Computed values

At the r2SCAN level, an antifluorite potassium polonide(111) slab (9.6-Å-thick slab) shows a surface energy γ of 0.15 J/m2.